Simulation summary

crystal	symmetry	case	method	remark	result
CoAgAs4	R-3m	Ge substituting for As (GeAs) (10-fold site), 25% Ge-doped	DFT (r2SCAN)	-	density of states within about 0.4 eV of the Fermi energy 0.489 states/eV per atom
TaWTe4	P-6m2	neutral missing Te atom (VTe) (next to 3 Ta), calculated in a cell of 24 atoms	rev-vdW-DF2	doubtful	density of states within about 0.4 eV of the Fermi energy 0.385 states/eV per atom
SnSi2Ge3	P3m1	As substituting for Ge (AsGe) (next to 4 Si), site fraction 1/12	r2SCAN+rVV10	-	density of states within about 0.4 eV of the Fermi energy 0.140 states/eV per atom
rock-salt AlAs	Fm-3m	-	vdW-DF-cx	doubtful	density of states within about 0.4 eV of the Fermi energy 0.316 states/eV per atom
Zr5Al2C3	C2/m	-	RPBE	-	density of states within about 0.4 eV of the Fermi energy 0.343 states/eV per atom
InCu3O2	R-3m	-	DFT-PBE	-	density of states within about 0.4 eV of the Fermi energy 0.106 states/eV per atom
TaWMoN3	R3	-	DFT (r2SCAN)	-	density of states within about 0.4 eV of the Fermi energy 0.476 states/eV per atom
ScZnSi	P-6m2	Ti substituting for Sc (TiSc), 25% Ti-doped	DFT-PBE	-	density of states within about 0.4 eV of the Fermi energy 0.433 states/eV per atom
half-Heusler YAuPb	-	-	DFT-PBE	-	density of states within about 0.4 eV of the Fermi energy 0.130 states/eV per atom
In	R-3m	neutral In vacancy, 27-atom cell	DFT-PBE	doubtful	density of states within about 0.4 eV of the Fermi energy 0.514 states/eV per atom
Si5C3Ge2	R3m	-	GFN1-xTB (tight binding)	-	density of states within about 0.4 eV of the Fermi energy 0.128 states/eV per atom
V13Ni3	P4/mmm	-	DFT-PBE	-	density of states within about 0.4 eV of the Fermi energy 1.218 states/eV per atom
Hf4ZrTi2IrSi8	Pm	-	DFT-PBEsol	-	density of states within about 0.4 eV of the Fermi energy 0.429 states/eV per atom; formation energy referenced to the Pm phases of Hf4Ti3IrSi8 and Hf4Zr3IrSi8 -0.372 meV per atom
Al4Hf3C6	R-3m	Sn substituting for Al (SnAl) (site 1 of 2), 25% Sn-doped	DFT-PBE	-	density of states within about 0.4 eV of the Fermi energy 0.083 states/eV per atom
NbWAl10	P312	neutral missing Al atom (VAl) (site 3 of 5), calculated in a cell of 36 atoms	DFT (LDA)	doubtful	density of states within about 0.4 eV of the Fermi energy 0.348 states/eV per atom
Co4NiSi10	R-3m	-	PW91	-	density of states within about 0.4 eV of the Fermi energy 0.271 states/eV per atom
LiMoN2	Cm	Ru substituting for Mo (RuMo), +2% biaxial strain in the (10-10) plane (indexed on the ordered cell), 11.1% Ru doping	AM05	doubtful	density of states within about 0.4 eV of the Fermi energy 0.390 states/eV per atom
ZrTi2	P-6m2	Ta substituting for Zr (TaZr), site fraction 1/12	DFT (r2SCAN)	-	density of states within about 0.4 eV of the Fermi energy 1.078 states/eV per atom
CrMnSb2	Pnnm	vanadium substituting for Mn, site fraction 1/8	DFT-PBEsol	-	density of states within about 0.4 eV of the Fermi energy 0.669 states/eV per atom; spin polarisation of the electronic states near the Fermi level 1.96 %; net spin magnetic moment per cell 41.41 μB; maximum local spin moment 2.942 μB
NaAlTe2	Amm2	neutral Al-on-Te antisite defect (AlTe) (4-fold site), calculated in a cell of 36 atoms	PBE+D3(BJ)	-	density of states within about 0.4 eV of the Fermi energy 0.386 states/eV per atom
Mn4Co2CuAuAl8	Fmmm	-	DFT-PBE	-	density of states within about 0.4 eV of the Fermi energy 0.521 states/eV per atom; spin polarisation of the electronic states near the Fermi level -24.03 %; maximum local spin moment 2.216 μB
Hf2CoNi3Si4	C222	-	r2SCAN+rVV10	-	density of states within about 0.4 eV of the Fermi energy 0.436 states/eV per atom; spin polarisation of the electronic states near the Fermi level -0.83 %; maximum local spin moment 0.980 μB
NbWSe4	P-6m2	As substituting for Se (AsSe) (next to 3 Nb), site fraction 1/16	DFT (r2SCAN)	-	density of states within about 0.4 eV of the Fermi energy 0.407 states/eV per atom
Fe3CoPt5Ni3	P2/m	-	r2SCAN+rVV10	-	density of states within about 0.4 eV of the Fermi energy 0.534 states/eV per atom; spin polarisation of the electronic states near the Fermi level -44.50 %; maximum local spin moment 3.466 μB